Computed values

1. A-type La2O3, Cr_La center, charge -1, spin 2, about C1 symmetry, nucleus: La with 7 O at 2.34 to 2.96 Å, 3.98 Å from the atom with the most spin: DD-PBE0 on HSE06 geometries (remark: hardly checked against measurements for such a metal; the isotropic part lacks core polarization) isotropic ¹³⁹La hyperfine coupling a 2.52 MHz, axial ¹³⁹La hyperfine coupling b (A∥ = a + 2b) 0.21 MHz